According to DFT (r2SCAN), Zn₄S₂SeTe [Pmm2] has a unit-cell parameter a of 4.000 Å, a b-axis lattice constant of 7.995 Å and a c of 5.608 Å. At the DFT (r2SCAN) level, In replacing Ru (In(Ru)) in post-perovskite RuCaO₃ (1 in every 6 substituted) shows a unit-cell parameter a of 3.143 Å, a b-axis lattice constant of 9.833 Å, a c of 7.325 Å, a ⟨dNN⟩ (dopant site, 6-fold coordination) of 2.136 Å and a change in cell volume per atom of 2.338 %. According to rVV10, Ti replacing Nb (Ti(Nb)) (site 2 of 2) in Nb₂MnS₄Se₂ [P3m1] (1 in every 8 substituted) (remark: not the ground state; doubtful: the cells may differ in a second way, such as a distortion that only some of them made, so their differences needn't come from the stated change) has a unit-cell parameter a of 3.377 Å and a change in cell volume per atom of -0.770 %. At the DFT (r2SCAN) level, N replacing P (N(P)) (next to 1 Ga and 3 In) in GaIn₄P₂As₃ [P1] (1 in every 6 substituted) shows a unit-cell parameter a of 4.140 Å, a b-axis lattice constant of 5.849 Å, a c of 11.01 Å, a ⟨dNN⟩ (dopant site, 4-fold coordination) of 2.186 Å and a change in cell volume per atom of -3.346 %. At the DFT (PBEsol) level, Li replacing Sn (Li(Sn)) in L21 SnCo₂Mn (1 in every 8 substituted) shows a unit-cell parameter a of 5.854 Å, a ⟨dNN⟩ (dopant site, 8-fold coordination) of 2.460 Å and a change in cell volume per atom of -2.351 %. According to DFT (r2SCAN), Cu₃Ni₂Ba [Cmcm] has a unit-cell parameter a of 10.16 Å, a b-axis lattice constant of 7.947 Å and a c of 4.896 Å. According to hybrid DFT (HSE06), Ca7Mg2N6 [C2/m] has a unit-cell parameter a of 6.101 Å, a b-axis lattice constant of 12.52 Å and a c of 6.389 Å. At the DFT (r2SCAN) level, Au replacing Ni (Au(Ni)) (site 2 of 3) in Ni₅Ba₆O₁₅ [R32] (1 in every 5 substituted) shows a unit-cell parameter a of 9.987 Å, a c of 13.06 Å, a ⟨dNN⟩ (dopant site, 6-fold coordination) of 2.016 Å and a change in cell volume per atom of 3.714 %. According to DFT (r2SCAN), Ga3VO7 [R3m] has a unit-cell parameter a of 8.090 Å and a c of 6.962 Å. According to DFT (PBEsol), CuCd6InO8 [P-42m] has a unit-cell parameter a of 5.023 Å and a c of 9.812 Å. According to DFT (PBEsol), a film, in (100) orientation, of Co₅Cr (~7 Å slab cut parallel to the {110} planes of the cubic parent structure) (remark: doubtful) has a unit-cell parameter a of 3.447 Å, a b-axis lattice constant of 4.890 Å, a ⟨dNN⟩ of 2.358 Å and a thickness excluding van der Waals radii of 5.912 Å. According to DFT (r2SCAN), Si substituting for Cu in Cu2ZnSnS4 [I-42m] (1 in 8) has a unit-cell parameter a of 5.511 Å, a c of 10.82 Å, a ⟨dNN⟩ (dopant site, 4-fold coordination) of 2.166 Å and a change in cell volume per atom of 3.691 %.